Computed values

| Formula | Symmetry | System | Method | Remark | Result |
|---|---|---|---|---|---|
| scheelite-type BaWO4 | No. 88 | electron carriers | r2SCAN with spin–orbit coupling | - | Seebeck coefficient at 300 K (doping 1e+18 per cm³) -704 μV/K; Seebeck coefficient at 300 K (doping 1e+19 per cm³) -506 μV/K; Seebeck coefficient at 300 K (doping 1e+20 per cm³) -313 μV/K; Seebeck coefficient at 300 K (doping 1e+21 per cm³) -147 μV/K |
| Nb3S5 | No. 1 | electron carriers | HSE06 with spin–orbit coupling | - | Seebeck coefficient at 300 K (doping 1e+18 per cm³) 8 μV/K; Seebeck coefficient at 300 K (doping 1e+19 per cm³) -10 μV/K; Seebeck coefficient at 300 K (doping 1e+20 per cm³) -93 μV/K; Seebeck coefficient at 300 K (doping 1e+21 per cm³) -30 μV/K |
| Pb3GeO5 | P21 | holes | HSE06 with spin–orbit coupling | - | Seebeck coefficient at 300 K (doping 1e+18 per cm³) 574 μV/K; Seebeck coefficient at 300 K (doping 1e+19 per cm³) 378 μV/K; Seebeck coefficient at 300 K (doping 1e+20 per cm³) 194 μV/K; Seebeck coefficient at 300 K (doping 1e+21 per cm³) 63 μV/K |
| MgS | No. 186 | holes | HSE06 with spin–orbit coupling | - | Seebeck coefficient at 300 K (doping 1e+18 per cm³) 621 μV/K; Seebeck coefficient at 300 K (doping 1e+19 per cm³) 424 μV/K; Seebeck coefficient at 300 K (doping 1e+20 per cm³) 240 μV/K; Seebeck coefficient at 300 K (doping 1e+21 per cm³) 113 μV/K |
| CuTe2Br | No. 14 | electron carriers | HSE06 with spin–orbit coupling | - | Seebeck coefficient at 300 K (doping 1e+18 per cm³) -482 μV/K; Seebeck coefficient at 300 K (doping 1e+19 per cm³) -291 μV/K; Seebeck coefficient at 300 K (doping 1e+20 per cm³) -149 μV/K; Seebeck coefficient at 300 K (doping 1e+21 per cm³) -51 μV/K |
| Sr4Al6O12Te | I-43m | electrons | HSE06 with spin–orbit coupling | - | Seebeck coefficient at 300 K (doping 1e+18 per cm³) -369 μV/K; Seebeck coefficient at 300 K (doping 1e+19 per cm³) -182 μV/K; Seebeck coefficient at 300 K (doping 1e+20 per cm³) -54 μV/K |
| CaAg2SnS4 | I-42m | electrons | r2SCAN with spin–orbit coupling | - | Seebeck coefficient at 300 K (doping 1e+18 per cm³) -327 μV/K; Seebeck coefficient at 300 K (doping 1e+19 per cm³) -148 μV/K; Seebeck coefficient at 300 K (doping 1e+20 per cm³) -42 μV/K |
| NbAs | I41md | holes | r2SCAN with spin–orbit coupling | The undoped crystal's own electrons and holes change the coefficient by 10 μV/K or more up to 10²⁰ per cm³ at 300 K, up to 10²⁰ at 600 K and up to 10²¹ at 900 K, and the second set's often at heavier doping and lower temperature too. Those values, of which some even have their sign reversed, hang on the overlap, and on giving electrons and holes the same relaxation time. r2SCAN can close a real gap. HSE06 gives these bands no gap | Seebeck coefficient at 300 K (doping 1e+18 per cm³) -14 μV/K; Seebeck coefficient at 300 K (doping 1e+19 per cm³) -4 μV/K; Seebeck coefficient at 300 K (doping 1e+20 per cm³) 67 μV/K; Seebeck coefficient at 300 K (doping 1e+21 per cm³) 32 μV/K |